Compound; Space group; System; Functional; Substitution energy [eV]
PbTe3; P4/nmm; Al substituting for Pb, 1 in 8; r2SCAN meta-GGA; 0.1